A (11-20)-oriented surface of In2AlSb2As [P3m1, no. 156] (d_slab = 11.1 Å) was studied in PBE+D3(BJ), where its ionization potential equals 4.8 eV. Neutral v_Ga (site 3 of 3) in AlGa3O6 [Cm, no. 8] (relative to the pure elements, supercell of 30 atoms) was studied in PW91 (remark: doubtful: it includes the strain energy of another functional's geometry), where its formation energy equals 8.8 eV. Within RPBE, Ag_Pt (next to 2 Au and 10 Pt) in Pt3Au [Cmmm, no. 65] (8.33% Ag doping) is found to have a density of states within about 0.4 eV of the Fermi level of 0.986 states/eV per atom. Within LAK, TiVSi4 [P21/m, no. 11] is found to have a density of states within about 0.4 eV of the Fermi level of 0.424 states/eV per atom. Within GGA-PBEsol, Sn_Fe in monoclinic FePO4 [P21/c, no. 14] (1 in every 4 substituted) is found to have a net spin moment of the cell of 14 μB and a largest spin moment on one atom of 3.901 μB. An isolated sheet of Hf4Se4Te3S [P3m1, no. 156] (2 monolayers) was studied in r²SCAN (remark: doubtful), where its electron affinity equals 5.0 eV. A (001)-oriented surface of RuNiSi2 [P21, no. 4] (d_slab = 9.1 Å) was studied in MACE-MPA-0 (machine-learned potential), where its surface energy equals 1.6 J/m². As substituting for In (site 2 of 2) in AuSn2In2 [C222] (25% As) was studied in r²SCAN, where its lattice constant a equals 6.474 Å, its lattice constant b equals 11.69 Å, its lattice constant c equals 6.445 Å, its mean distance from the doped site to its 4 nearest neighbours equals 2.803 Å and its change in volume per atom equals -2.691 %.